[PBEsol+D3] C₂₂H₁₂S₂ (P2₁, no. 4), +3% shear strain between [010] and [100] (remark: doubtful: the cells may differ in a second way, such as a distortion that only some of them made, so their differences needn't come from the stated change): conduction-band effective mass = 1.98 m_e
[r2SCAN] strontium bismuth oxide SrBi₂O₆ (P3̄1m, no. 162), at 7.5 GPa: conduction-band effective mass = 0.39 m_e
[rev-vdW-DF2] PtN2O2 (R-3m): conduction-band effective mass = 3.13 m_e
[rMGGAC] C₇H₈N₄Se (P2₁, no. 4) (remark: doubtful): conduction-band effective mass = 5.79 m_e